First-principles data

According to DFT (r2SCAN), the (2 1 1) facet of niobium aluminum carbide (Nb3Al2C) (P4_132) has a surface energy of 2.53 J/m2.
At the hybrid DFT (HSE06) level, Ba4ZrN4 (P-1) shows a calculated least direct gap of 1.81 eV, a calculated band gap with spin-orbit coupling of 1.81 eV, a density of 5.72 g/cm³ and an energy above competing phases of 41 meV/atom.